zircon-type ZrSiO4, O vacancy, charge +1, spin 1/2, about Cs symmetry, nucleus: Zr with 7 O at 2.08 to 2.23 Å, 3.13 Å from the atom with the most spin; r2SCAN on HSE06 geometries (remark: this charge is never the stable one); quadrupole coupling eQVzz/h of ⁹¹Zr: -41.2 MHz; net spin on the atom (in its Voronoi cell): 0.046 electrons
MoCp2Cl2 adsorbed on Mo(110) precovered with 1.7 (Cp) per nm², 1.75 nm² cell; r2SCAN+rVV10//rev-vdW-DF2 (remark: the same calculation in rev-vdW-DF2 missed its lab check on clean surfaces; an adsorbed state may be short-lived); adsorption energy (negative if bound): -3.06 eV
gas-phase dissociative electron attachment e⁻ + CoF(iPr-amd) → Co(iPr-amd) + F⁻, iPr-amd: N,N'-diisopropylacetamidinato; r2SCAN-D4//ωB97X-D3(BJ) (remark: not checked against measurements); thermochemical threshold energy at 0 K: 2.37 eV
zinc-blende CdTe, Te vacancy, in the q = +2 charge state; r2SCAN; Bader charge of Cd (mean over 4 atoms 3.6 Å from the defect's centre): 0.57 e; Bader charge of Te (mean over 12 atoms 4.7 Å from the defect's centre): -0.58 e
SiHCl2 adsorbed on Si-terminated CoSi2(111) precovered with 0.7 iPr-dad per nm², 1.49 nm² cell, iPr-dad: 1,4-diisopropyl-1,4-diazabutadiene; r2SCAN+rVV10//rev-vdW-DF2 (remark: the same calculation in rev-vdW-DF2 missed its lab check on clean surfaces); formation energy (against HCl(g), SiH4(g) and H2(g)): -3.06 eV
O_i point defect near the interface of a-HfO2 on a-In3GaZn2O8, 1.0 Å from interface 1 inside amorphous HfO2, coordinated by 2 Hf + 1 O + 1 Zn in the +2 charge state and by 1 Hf + 1 In + 1 Zn in the -2 state; HSE06 (remark: one site in one model); net spin moment (charge state -2): 0.00 μB; length of the O atom's shortest bond, to Zn (charge state -2): 1.955 Å; intrinsic atomic orbital (IAO) charge of the O atom (charge state -2): -0.98 e
m-HfO2, pair made of the O vacancy and a Ca substitutional on Hf, charge state 0, at the O site coordinated by 3 Hf at 2.04–2.14 Å; r2SCAN; Bader charge of O (one atom 5.1 Å from the defect's centre): -1.33 e
monoclinic ZrO2 (P21/c), Zr self-interstitial, spin state with total moment 0 μB for defect charge 0 and 1 μB for defect charge -1, metastable form of the defect at charge 0; HSE06 (remark: one vibration describes it poorly; from an extrapolated curve; such values missed their lab check); Huang Rhys factor (charge -1, from the geometry of charge 0): 43
PdSi (Pnma), structure type MnP, lattice parameters b < a < c, [100] tensile test under uniaxial stress conditions; r2SCAN (remark: not checked against measurements; approximate; only a few wavevectors were tested); true stress at the first instability (by a soft phonon): 13.4 GPa; engineering tensile strain at the first instability: 14.7 %
gaseous OsBr2, name: osmium dibromide; G0W0@ωB97X-D3(BJ)//ωB97X-D3(BJ) (remark: not checked against measurements); binding energy of occupied level 7 (counted from the highest, with levels of like energy grouped): 12.5 eV; binding energy of occupied level 8 (counted from the highest, with levels of like energy grouped): 13.5 eV; binding energy of occupied level 9 (counted from the highest, with levels of like energy grouped): 13.9 eV; binding energy of occupied level 10 (counted from the highest, with levels of like energy grouped): 14.5 eV; binding energy of occupied level 11 (counted from the highest, with levels of like energy grouped): 24.1 eV; binding energy of occupied level 12 (counted from the highest, with levels of like energy grouped): 24.6 eV
Mn substituting for Cu at the Σ5 (310)[001] symmetric tilt grain boundary in θ-CuAl2, areal solute density 1.1 atoms/nm²; RPBE (remark: not checked against measurements; may include another fault beside the boundary; the solute's site lies off the boundary plane); segregation energy from the same sort of site in bulk CuAl2 (negative if bound) (most stable site): 0.02 eV
zinc-blende GaP (F-43m), pair made of the P vacancy and a Mg substitutional on Ga, charge -1, spin 1/2, about Cs symmetry, nucleus: Ga with 3 P at 2.38 to 2.46 Å, 3.62 Å from the atom with the most spin, mean of 2 alike; HSE06; net spin on the atom (in its Voronoi cell): 0.064 electrons; net s spin on the atom (in its PAW sphere): 0.022 electrons; net p spin on the atom (in its PAW sphere): 0.020 electrons; net d spin on the atom (in its PAW sphere): 0.006 electrons
reaction 1/2 [ScCl3]2(g) + 5/6 Si3H8(g) → ScSi(s) + 3/2 SiCl2(g) + 10/3 H2(g); ωB97M-V with measured sublimation enthalpies and rev-vdW-DF2's formation energy of the solid (remark: this method missed its lab check); reaction enthalpy at 298 K: 2.72 eV
HfO2 on Si(001), O atom (bonded to 2 Hf at 1.90 to 2.03 Å with an angle of 127°; 4.1 Å from the defect's centre; 2.4 Å into the amorphous HfO2 from the interface) at an O vacancy (charge +1; spin moment 1 μB; 3.2 Å into the amorphous HfO2 from the interface) in a stack; PBEsol ΔSCF on HSE06 geometries (remark: atoms' shifts narrowly missed their lab check; one small model of the interface; the mean of any spin-split line; not converged with the cell's size); core-level O 1s binding-energy shift (relative to the same atom without the defect): 0.53 eV
WF6 on α-cristobalite SiO2(101) with 4.9 Cl/nm², associative (non-dissociative) adsorption at 0.61 nm⁻²; RPBE-D3//r2SCAN+rVV10 (remark: not checked against measurements); adsorption energy (negative if bound): -0.27 eV
amorphous In-Ga-Zn oxide (In:Ga:Zn = 1:4:1), Ga atom (bonded to 5 O; to 4 O without the defect; 2.53 Å from the defect) at interstitial H (charge -1; as a hydroxyl; nearest metals Ga at 2.3 Å, Ga at 2.5 Å, Ga at 2.5 Å, Ga at 2.6 Å and Ga at 2.7 Å); r2SCAN (remark: not checked against measurements; a learned potential made the glass; it may ionize in a larger cell; metals trap two of the electrons, and in HSE06 such forms are almost never as stable as charge +1; without the cell's charged background, about 0.2 eV higher per unit of positive charge; with the core hole its sign may differ); initial-state Ga 1s binding-energy shift (relative to its element's mean in the defect-free film): 0.42 eV; initial-state Ga 1s binding-energy shift (relative to the same atom without the defect): 0.43 eV
amorphous Al2O3 on β-Ga2O3(-201), Al atom (bonded to 4 O at 1.80 to 1.88 Å; 1.9 Å from the defect's centre; 4.1 Å into the amorphous Al2O3 from the interface) at an O vacancy (charge +1; spin moment 1 μB; 4.4 Å into the amorphous Al2O3 from the interface) in a stack; PBEsol ΔSCF on HSE06 geometries (remark: atoms' shifts narrowly missed their lab check; one small model of the interface; the glass has partly ordered; the frozen core made Al's shifts 12% off in test molecules); initial-state part of the Al 2p shift (relative to the same atom without the defect): 0.92 eV; final-state (screening) part of the Al 2p shift (relative to the same atom without the defect): -0.54 eV
amorphous Ga-Zn oxide (Ga:Zn = 2:1), Zn atom (bonded to 4 O; 3.15 Å from the defect) at interstitial H (charge +1; as a hydroxyl; nearest metals Ga at 2.4 Å, Ga at 2.6 Å, Zn at 2.6 Å, Ga at 2.6 Å and Zn at 3.2 Å); HSE06 on r2SCAN geometries (remark: such values missed their lab check; a learned potential made the glass); quadrupole coupling C_Q of ⁶⁷Zn: 13.6 MHz
aqueous cleavage of the Ge-Ge bond of Ge(OGeH3)2(GeH3)-GeH3 (a cluster model of germanium under its native oxide) by HF, 3 additional explicit water molecules, 1 M etchant, associative mechanism; ωB97M-V/SMD//B3LYP-D4 (remark: this method missed its lab check; no saddle was found, so a constrained structure stands in for it); electronic energy of the second transition state relative to the separated reactants (Ge-Ge breaks): 64.3 kJ/mol
4H-SiC (P63mc), pair made of a Sc substitutional on Si and a Cl substitutional on C, 4H polytype, charge +1, spin 1/2, on the quasi-cubic site of C and the quasi-cubic site of Si, about Cs symmetry, nucleus: Cl with 3 Si at 2.24 to 2.53 Å and 1 Sc at 2.49 Å, part of the defect, 2.53 Å from the atom with the most spin; HSE06 (remark: the isotropic part lacks core polarization; in a test radical the isotropic part was over 25% off the all-electron value); principal ³⁵Cl hyperfine value (smallest in size): 79.5 MHz; principal ³⁵Cl hyperfine value (middle in size): 80.0 MHz; principal ³⁵Cl hyperfine value (largest in size): 84.3 MHz
wet-chemical oxidation of the Ge-Ge bond in the germanium model cluster GeH(GeH3)(OH)-GeH3 by aqueous peracetic acid containing HF, 3 extra explicit H2O, preassociated etchant at 1 mol/L, multistep oxidation; ωB97M-V/SMD//B3LYP-D4 (remark: this method missed its lab check; probably too high, as this functional overestimates saddles with a long O-O bond); Gibbs energy of the second transition state relative to the separated reactants (2 Ge-O bonds form, Ge-Ge breaks and O-O breaks, 25 °C): 110.2 kJ/mol
cation-codoped polar orthorhombic ZrO2 containing Sr (3.12% of cation sites) and Mo (3.12% of cation sites), cell relaxed to zero stress, single Zr30SrMoO64 SQS, all units switched together through Pbcm, oxygen penetrating the cation planes; r2SCAN+rVV10; mean travel of the anions relative to the cations: 0.712 Å; effective charge of an anion over its travel: -2.02 e
solid Sr(C5Me5)2(thf)2, molecular crystal, sp. gr. C2/c, Z(primitive) = 4; rev-vdW-DF2 (remark: this method missed its lab check on differences between like compounds; probably too high, as the crystal has no thermal expansion or disorder); sublimation entropy at 298 K and 1 bar: 267 J/(mol K)
surface reaction Ni(CH3N(CH2)CH2CH2N(CH3)CH3)Cl2(ads) → NiCl2(ads) + CH3N(CH2)CH2CH2N(CH3)CH3(ads) on Al-terminated NiAl(100); RPBE//rev-vdW-DF2 (remark: this method puts whole depositions too far uphill); reaction energy (each species adsorbed separately): 0.11 eV
Si-terminated NiSi2(111)/Ta-terminated TaN(0001) (WC type) coincidence interface with Cl on the Ni site, solute occupying an Ni site 0.6 Å from the interface plane, one per 0.88 nm², surface cells matched 7:12, rotated by 10.9°, TaN strained -1% and -1%; r2SCAN (remark: not checked against measurements; an idealized interface, with no sites tried inside the TaN; the solute relaxes over 1 Å off that site); segregation energy from a substitutional site in bulk NiSi2 (negative if bound): -1.64 eV
anatase TiO2 (I41/amd), Ru at an interstitial site, lowest-energy structure on the migration pathway; HSE06 (remark: not checked against measurements); lowest principal value of the elastic dipole (positive if it expands the crystal) (charge +2, Fermi level at the valence band top): 8.1 eV; middle principal value of the elastic dipole (positive if it expands the crystal) (charge +2, Fermi level at the valence band top): 15.5 eV; highest principal value of the elastic dipole (positive if it expands the crystal) (charge +2, Fermi level at the valence band top): 15.8 eV
H-terminated Ge(110) (one H per surface Ge atom), etch step (*Ge)(*GeH)2GeH + NH3(g) → (*GeH)2GeH(NH2) + *GeH (NH3 breaking the Ge-Ge back bond), 1.36 nm² surface cell; rev-vdW-DF2//r2SCAN+rVV10 (remark: not checked against measurements); adsorption energy before reaction (negative if bound): -0.16 eV; reaction energy (from the separated reactants to the product): 0.81 eV; reaction energy (from the separated reactants to the product, at the best site found): 0.74 eV
a single Ge adatom on monolayer WS2; PBEsol (remark: not checked against measurements); adsorption energy from the free atom (negative if bound): -1.220 eV
the reaction Rh(C2H4)2(acac)* → Rh(CH3C(O)CHC(CH2)O)(C2H4)2* + H* on Rh(211) precovered with 7.9 O per nm², 1.78 nm² cell, acac: acetylacetonate; r2SCAN+rVV10//rev-vdW-DF2 (remark: the same calculation in rev-vdW-DF2 missed its lab check on clean surfaces' barriers; the surface itself rearranges; the slab's lower magnetic state isn't used); activation barrier from the adsorbed reactant: 1.46 eV
δ-phase ZnCl2(100), ligand transfer Cl* + Zn(C2H5)2 → C2H5* + ZnCl(C2H5), which hands C2H5 to a top Zn atom (originally bonded to 4 Cl), 1.82 nm² surface cell; HSE06-D3(BJ)//r2SCAN+rVV10 (remark: not checked against measurements); adsorption energy before reaction (negative if bound): -0.61 eV; reaction energy (from the separated reactants to the separated products): 0.56 eV; reaction energy (from the separated reactants to the adsorbed products, before desorption): 0.14 eV; desorption energy of the gaseous product: 0.42 eV; reaction energy (from the separated reactants to the separated products, in the surface's lowest form found): 0.36 eV
vacuum-separated ZrO2 (001) slab containing 6 cation planes and constructed from the antipolar orthorhombic structure (space group Pbca), indices based on a 10.1 × 5.3 × 5.1 Å unit cell, no adsorbates, 1 Sr_Zr + 1 V_O per 53 Å² cell, dopants at the slab center; r2SCAN+rVV10 (remark: not checked against measurements; the doped film is only metastable; the k-mesh can miss a band edge); ionisation energy (face with the higher vacuum level): 7.28 eV; ionisation energy (face with the lower vacuum level): 6.99 eV; electron affinity (face with the higher vacuum level): 3.43 eV; electron affinity (face with the lower vacuum level): 3.14 eV; calculated band gap (counting any surface states): 3.9 eV
amorphous Ga-Zn oxide (Ga:Zn = 5:1), Ga atom (bonded to 4 O; 2.95 Å from the defect) at interstitial H (charge -1; as H on metal; nearest metals Ga at 1.6 Å, Ga at 1.7 Å, Ga at 2.8 Å, Ga at 3.0 Å and Ga at 3.1 Å); r2SCAN (remark: not checked against measurements; a learned potential made the glass; usually not the lowest form at this charge; without the cell's charged background, about 0.2 eV higher per unit of positive charge; with the core hole its sign may differ); initial-state Ga 1s binding-energy shift (relative to its element's mean in the defect-free film): 0.09 eV; initial-state Ga 1s binding-energy shift (relative to the same atom without the defect): 0.03 eV